Crystal & Symmetry & System & Method & Result \\
\hline
Sc₃InAl₂N₆ (scandium indium aluminum nitride) & Amm2, #38 & -1.2% [010] uniaxial strain & HSE06 & computed smallest valence-to-conduction band gap at the same k-point 1.883 eV; strain energy 1.517 meV/atom; longitudinal stress in uniaxial tension (+) or compression (−) -3.707 GPa \\
HfSeTe₃V & Pm, #6 & - & EV93 & magnetic moment per atom 0.2 μ_B/atom \\
HfCoGa2 & Cmcm & - & HSE06 & density of states N(E) averaged over approximately EF ± 0.2 eV 0.325 states/eV per atom \\
CSnTi₂ & P6₃/mmc, #194 & lattice parameters set to Ti₂CGe values & vdW-DF-cx & computed band-gap energy 0.0 eV \\
AuAg₅ intermetallic & C2/m, #12 & at 16 GPa & HSE06 & density of states N(E) averaged over approximately EF ± 0.2 eV 0.207 states/eV per atom \\
CuIn3 & P63/mmc & - & r2SCAN & mass density 7.428 g/cm3; mean nearest-neighbour (NN) spacing 2.822 Å; lattice parameter along the a axis 7.001 Å; unit-cell parameter c 4.297 Å; shortest distance between copper and a neighbouring atom 2.822 Å \\
Au₂Sn intermetallic & Fm3̄m, #225 & - & OFR2 & V/N 22 Å^3/atom \\
Na₅BiO₅ (sodium bismuth oxide) & C2/m, #12 & - & SevenNet-0 (machine-learned potential) & E_form -1.4 eV/atom \\